Computed values

MoNi₂ (space group Fd3̄m) | EAM (force field) | atomic volume 12.8 Å³ per atom
BaZn₂AgGe (space group I4mm) | HSE06 | density of electronic states g(E) within roughly 0.2 eV on either side of the Fermi level 0.331 states/eV per atom
LiNbRhIn (space group F4̄3m) | PBE0 | atomic volume 15.5 Å³ per atom
CdInAsS (space group R3m), at the lattice parameters of CdInPS | HSE06 | theoretical Eg (direct) 0.833 eV
Cu₃S₂ (space group R32), at the lattice parameters of Pd₃S₂ | r2SCAN | lowest zone-centre optic mode frequency (negative when imaginary) 72.60 1/cm
K2RbBiF6 (space group R3), +3% biaxial strain in the (11-20) plane, other dimensions held | PBEsol | theoretical Eg (direct) 4.898 eV
PbScO₂F (space group P2₁/m) | PBEsol | bulk modulus B 45 GPa
Ta₂Nb (space group I4/mmm) | BEEF-vdW | atomic volume 18.3 Å³ per atom
Ni2Ga2Si (space group P-3m1) | PBEsol | E_f -0.46 eV per atom
YIn₂Ga₂ (space group I4/mmm) | PBEsol | E_f -0.13 eV per atom
CsNaPdH2 (space group I4mm) | PBEsol | E_f -0.18 eV per atom
RbNaZrF₆ (space group P312) | r2SCAN (remark: doubtful) | hole eff. mass (directional harmonic avg.) 5.299 m_e
Cs₂H₂SSe (space group Pm) | r2SCAN | me* 0.41 m_e
In₂Te₅ (space group C2/m), +2.25% uniaxial strain parallel to [010] | rVV10 | strain-induced change in total energy 2.269 meV per atom | tension-positive uniaxial stress 0.901 GPa
Ba₃Mg₃SbAs₂H₃ (space group R3) | r2SCAN | atomic volume 23.7 Å³ per atom
BaMgAg₂In₂ (space group P3̄m1) | PBEsol | lowest zone-centre optic mode frequency (negative when imaginary) 49.55 1/cm | phonon-induced electrical resistivity parallel to the basal plane at 300 K 19.06 μΩ·cm | phonon contribution to the c-axis resistivity at 300 K 146.3 μΩ·cm | λe-ph 0.572 | electron mean free path at 300 K 6.867 nm